DFT results

Task: estimate the r²SCAN shifted to the HSE06 gap result for spinel HgCr2S4.
Answer: optical absorption coefficient for vertical transitions at a wavelength of 589 nm 1.9 per μm and maximum theoretical PV efficiency for a 0.5-micrometer-thick absorber (direct absorption only) 22.7 %